DFT results

a Ga dangling bond (backed by two As and one O) with Si in place of the Ga near the interface of Al2O3 on cation-terminated In0.5Ga0.5As(001), 0.4 Å into the In0.5Ga0.5As from interface 1, the upper cation-terminated (001) face of In0.5Ga0.5As against Al2O3 / TASK (remark: one site in one model; the defect moves or rebonds away from this site; the same calculation in HSE06 missed its lab check) / trap energy E<sub>T</sub> − E<sub>V</sub> for the +2/+1 transition, with respect to the In<sub>0.5</sub>Ga<sub>0.5</sub>As valence band 0.02 eV / trap energy E<sub>T</sub> − E<sub>V</sub> for the +1/0 transition, with respect to the In<sub>0.5</sub>Ga<sub>0.5</sub>As valence band 0.32 eV